DFT results

## gaseous YH, name: yttrium monohydride
B2GP-PLYP-D3(BJ)//ωB97X-D3(BJ) results
remark: not checked against measurements; spin-contaminated
EA_v: 0.11 eV
adiabatic electron affinity (AEA): 0.17 eV
anion VDE: 0.21 eV

## low-density non-crystalline InGaZnO$_{4}$ (mass density 5.24 g/cm³), O atom (bonded to 1 In, 1 Ga and 1 Zn; 2.32 Å from the defect) at an O vacancy holding one H (charge -1; as H on metal; the missing O was bonded to 2 Ga and 1 Zn; nearest metals Ga at 1.4 Å, Ga at 1.4 Å, Zn at 1.9 Å, Ga at 3.8 Å and In at 3.8 Å)
r²SCAN results
remark: not checked against measurements; a learned potential made the glass; metals trap two of the electrons, and in HSE06 such forms are almost never as stable as charge +1; without the cell's charged background, about 0.2 eV higher per unit of positive charge; with the core hole its sign may differ
ΔE$_{B}$(O 1s, initial state) with respect to the pristine-film O average: 0.53 eV
initial-state O 1s core-level binding energy shift relative to the same atom in the defect-free structure: -0.10 eV

## Pd$_{3}$Tl$_{2}$Se$_{2}$ (R-3m), r2SCAN structure
GGA-PBEsol results
v$_{F}$ (Fermi-surface average): 4.18 ×10⁵ m/s

## silicon replacing one nickel atom 3.3 Å beneath the NiSi(010) surface terminated by nickel and silicon, axes b < a < c
rev-vdW-DF2 results
remark: this method missed its lab check on pure metals
ΔE for host + Si(s) → host with Si replacing one Ni + Ni(s, ferromagnetic): 2.52 eV
segregation energy E$_{seg}$ with respect to the same type of site at a depth of 5.0 Å (negative if this site is favoured): -0.07 eV

## tetragonal (P42/nmc) phase of ZrO$_{2}$ doped with Ba on 3.12% of cation sites, with 1.56% of the O sites vacant for charge compensation, clamped to the polar phase's (001) plane at +1% biaxial strain, in its own lowest orientation, one quasi-random Zr31BaO63 cell
DFT-LDA results
remark: the same calculation in r2SCAN+rVV10 missed its lab check; the tetragonal cell is distorted, and is tetragonal only on average; linear only in small fields
direction-averaged clamped-strain static permittivity: 46.0
strain-clamped static relative permittivity normal to the film, fourfold axis perpendicular to the film normal: 48.0
smallest eigenvalue of the static ε$_{r}$ tensor at zero strain change: 21.7
middle eigenvalue of the static dielectric tensor at fixed strain: 46.1
highest principal static relative permittivity at constant strain: 70.1

## single SnS$_{2}$ sheet on a polar monolayer Ga$_{2}$Se$_{3}$ substrate of the α-In$_{2}$Se$_{3}$ structure type, 1×1 on 1×1 cells, the polar layer strained to fit, the polar layer's dipole towards SnS2, which lies on its fourfold side
HSE06 on r2SCAN+rVV10 geometries results
remark: not checked against measurements; rough, as the gap is nearly or fully closed
VBM with respect to the top-side vacuum level (at 0.24 of the way from Γ to M): -4.941 eV
fraction of the VBM probability density in layer 1 from the bottom: 100 %
fraction of the VBM probability density in layer 2 from the bottom: 0.00 %
conduction band edge at M with respect to the vacuum level above the slab: -4.938 eV
fraction of the CBM state localized on layer 1 from the bottom: 2 %
fraction of the CBM state localized on layer 2 from the bottom: 98 %

## gas-phase reaction (CH3)2NNH2 → N(CH3)2 + NH2
a collision-limit estimate on r2SCAN-D4//PBE0-D3(BJ) with Lindemann falloff results
remark: not checked against measurements
log₁₀ k$_{ub}$ (s⁻¹), upper bound at T = 300 °C and p(N$_{2}$) = 100 Pa: -2.6

## wurtzite AlN with 8.33% Y on the cation sublattice, stress-free, one quasi-random Al44Y4N48 cell, lowest unconstrained path found for polarization reversal in 48 formula units
r2SCAN+rVV10 results
transition-state cell volume normalized per cation site: 22.20 Å^3
saddle-point c/a ratio: 1.606
computed energy band gap (at the transition state): 3.90 eV

## MgPd$_{5}$P (P4/mmm)
RPBE + Boltzmann transport results
remark: the same calculation in r2SCAN missed its lab check
electrical resistivity due to phonon scattering at 673 K, current along a: 33.3 μΩ-cm
electron-phonon resistivity at 673 K along [001]: 23.4 μΩ-cm
orientationally averaged phonon-limited resistivity at 673 K: 29.2 μΩ-cm

## the reaction COH* → OH* + C* on Si-terminated C54-TiSi2(111)
RPBE//rev-vdW-DF2 results
remark: not checked against measurements; the surface itself rearranges
reaction energy with each species adsorbed separately: -1.45 eV

## Mo(110)–amorphous SiO$_{2}$–Mo(110) junction with O added at an areal density of 1.8 nm⁻², O atom (bonded to 3 Mo at 2.00 to 2.10 Å; 1.2 Å outside the electrode's outer plane) in a stack
r²SCAN results
remark: one small model of the interface; the stack has a lower, rebuilt form
Bader atomic charge Q$_{B}$(O) in the electronic ground state: -1.12 e

## e + WFCl$_{3}$ → F + WCl$_{3}$+ + 2e (dissociative ionization, gas phase)
ωB97M-V//ωB97X-D3(BJ) results
remark: not checked against measurements; a ground state's spin is unsure
0 K thermochemical threshold energy: 13.39 eV

## 6-atom gold cluster on the (111) surface of iridium, lowest flat-lying form
r2SCAN+rVV10 results
r$_{min}$(Au-Au) within the cluster: 2.76 Å
distance to the nearest surface Ir atom: 2.72 Å
total Bader charge of the cluster: -0.45 e
Hirshfeld net spin population N↑ − N↓ of the cluster: 0.0 μ_B
adhesion energy relative to the free cluster frozen in its supported geometry (positive = bound): 10.05 eV

## e + TiHF$_{3}$ → H + TiF$_{3}$+ + 2e (dissociative ionization, gas phase)
PBE0-D3(BJ)//ωB97X-D3(BJ) results
remark: not checked against measurements
0 K thermochemical threshold energy: 11.63 eV

## H-terminated 4H-SiC(0001) (one H per surface Si atom), MoO2Cl2 adsorbed, 0.98 nm² cell
r2SCAN+rVV10 results
remark: not checked against measurements; on the hexagonally stacked one of this polytype's two terraces
molecular E$_{ads}$, negative for exothermic adsorption: -0.29 eV

## amorphous In-Ga-O with In:Ga = 2:1, O atom (bonded to 1 In and 3 Ga; 3.82 Å from the defect) at an O vacancy (charge +2; the missing O was bonded to 3 In and 1 Ga; nearest metals In at 2.1 Å, Ga at 2.1 Å, In at 2.4 Å, In at 2.7 Å and Ga at 3.1 Å)
HSE06 on r2SCAN geometries results
remark: such values missed their lab check; a learned potential made the glass
nuclear quadrupole coupling constant C_Q of ¹⁷O: -2.83 MHz

## 3-atom bismuth cluster on the (111) surface of silicon, each top Si atom capped by one H, lowest form found, unreacted with the surface
rev-vdW-DF2 results
remark: the same calculation in r2SCAN+rVV10 missed its lab check; rests on an intact structure that is metastable against reacting with the surface
island binding energy per atom with respect to well-separated adatoms (> 0 if bound): 1.68 eV
adatom detachment energy (one atom, final state an isolated adatom): 2.23 eV

## gaseous AlCl2F, 10 Pa in 100 Pa of N2
unimolecular rate theory on ωB97M-V//PBE0-D3(BJ) results
remark: this method missed its lab check on main-group rates
log10 of the upper limit to the total single-step unimolecular decomposition rate in s⁻¹ at 100 °C: -54.0
log10 of the upper limit to the total single-step unimolecular decomposition rate in s⁻¹ at 200 °C: -39.9
log10 of the upper limit to the total single-step unimolecular decomposition rate in s⁻¹ at 300 °C: -30.7
log10 of the upper limit to the total single-step unimolecular decomposition rate in s⁻¹ at 400 °C: -24.3

## single F-for-Si substitution 0.4 Å under the terminating Sc plane of ScSi(010), axes c < a < b, F relaxes off the site
BEEF-vdW on rescaled rev-vdW-DF2 geometries results
remark: the same calculation in rev-vdW-DF2 missed its lab check on pure metals; run without spin, though it may be magnetic
substitution energy ΔE$_{sub}$ (F source: HF gas minus 0.5 H$_{2}$, Si sink: solid Si): -0.92 eV
segregation energy E$_{seg}$ with respect to the same type of site at a depth of 5.4 Å (negative if this site is favoured): -1.24 eV

## Hf$_{0.5}$Zr$_{0.5}$O$_{2}$:Sc (Pca2₁, 6.25% cation-site substitution, 1.56% of O sites vacant for charge balance), (001) film at +2% biaxial strain, one quasi-random Hf15Zr15Sc2O63 cell, single domain, axis 1 the long one and 3 along the polarization as counted from fluorite
GGA-PBEsol results
remark: not checked against measurements
elastic tensor component C$_{11}$: 260 GPa
elastic tensor component C$_{22}$: 349 GPa
elastic tensor component C$_{33}$: 341 GPa
elastic tensor component C$_{23}$: 108 GPa
elastic tensor component C$_{13}$: 78 GPa
elastic tensor component C$_{12}$: 82 GPa

## bare Cu(111), ordered monolayer of the carboxylic acid C12H24O2 (R-COOH → RCOO* + ½ H2, R = undecyl), 5.21 molecules per nm², 2 per cell
BEEF-vdW on rev-vdW-DF2 geometries results
remark: this kind of calculation missed its lab check; such changes were mostly too negative
overlayer-induced change in work function ΔW: -0.83 eV

## amorphous InGaZnO_x (In/Ga/Zn molar ratio 5/1/6), O atom (bonded to 2 In and 1 Ga; 3.01 Å from the defect) at an O vacancy holding two H (charge 0; as two H on metals; the missing O was bonded to 1 In, 1 Ga and 1 Zn; nearest metals Zn at 1.9 Å, Ga at 1.9 Å, In at 2.3 Å, Zn at 3.4 Å and Zn at 3.5 Å)
LAK on r2SCAN geometries results
remark: such values missed their lab check; a learned potential made the glass
nuclear quadrupole coupling constant C_Q of ¹⁷O: -4.20 MHz

## gaseous BiOF⁺, doublet, cation of: fluorooxobismuth
ωB97X-D3(BJ) results
zero-point energy correction: 0.093 eV

## coincidence interface of tetragonal MoSi2(110) with N-terminated TiN(111), matched at 4:9 surface cells, rotated by 0.1°, TiN strained by 0.9% and 0.6%
r²SCAN results
remark: not checked against measurements; an idealized interface; a lower structure may exist
work of separation for cleavage within the MoSi$_{2}$, with its interfacial layer left attached: 4.23 J/m²